Simulation summary

We ran r2SCAN meta-GGA on LiSrCaMg2AlN4 (P2_1/m) and found that its energy of formation is -1.04 eV per atom.
When Nd2ReO5 (I4/m) is calculated with r2SCAN meta-GGA (remark: 4f moments left out), the net moment is 0.00 μB per atom.
When the V_O defect in geikielite (MgTiO3) is calculated with r2SCAN, against HSE06's band edges, the O vacancy's donor level below the conduction-band bottom is 1.21 eV and the defect's deepest level, from the nearer band edge is 1.71 eV.
When NbSe (P-43m) is calculated with r2SCAN meta-GGA, the calculated band gap is 0.06 eV.
When the (001) surface of Ba3Ti2O7 (I4/mmm) is calculated with r2SCAN meta-GGA, the surface energy is 0.40 J/m².
Experimentally, TaB2 (P6/mmm) has a formation enthalpy of -209.2 kJ/mol (hexagonal, 298 K). When AlB2-type TaB2 is calculated with r2SCAN+rVV10, the energy of formation is -0.70 eV per atom.
We ran a learned potential, on slabs that it relaxed and DFT didn't on CsTi9AlSn2Bi4 (P-6m2) and found that its mean surface energy of the equilibrium shape, from slabs that a learned potential relaxed and DFT didn't is 0.57 J/m², its share of the equilibrium shape on its main form of face, from slabs that a learned potential relaxed and DFT didn't is 68 %, its flatness of the equilibrium shape, from slabs that a learned potential relaxed and DFT didn't is 4.25, its elongation of the equilibrium shape, from slabs that a learned potential relaxed and DFT didn't is 1 and its sphericity of the equilibrium shape, from slabs that a learned potential relaxed and DFT didn't is 0.67.
When the (11-20) surface of La2RuAl3 (P63/mmc) is calculated with r2SCAN meta-GGA, the surface energy is 1.23 J/m².
We ran r2SCAN meta-GGA on TiVRe10N6 (R3m) and found that its density is 16.79 g/cm³, its energy above competing phases is 44 meV/atom, its cohesive energy is 6.71 eV/atom and its states at Fermi level is 0.34 per eV per atom.
We ran r2SCAN+rVV10 on Sc2O2Te (P21/m) and found that its energy above competing phases is -16 meV/atom.
When CuGa4As3Te2 (I-4m2) is calculated with r2SCAN+rVV10, the energy of formation is -0.38 eV per atom.
When MgZnZrSiN4 (Pc) is calculated with r2SCAN meta-GGA, the density is 4.55 g/cm³, the energy above competing phases is 102 meV/atom and the cohesive energy is 5.27 eV/atom.
We ran r2SCAN, of the electrons alone, at long wavelengths on Tl2W2O7 (P2_1/c) and found that its birefringence is 0.159 and its refractive index is 2.245.
When Ca6Ag2SnTe3 (C2/m) is calculated with r2SCAN+rVV10, the net moment is 0.00 μB per atom.
We ran r2SCAN meta-GGA on CoPt2 (C2/m) and found that its shear modulus is 85 GPa and its Young's modulus is 227 GPa.
We ran r2SCAN+rVV10 on Sc2Se3 (R-3c) and found that its energy of formation is -1.93 eV per atom.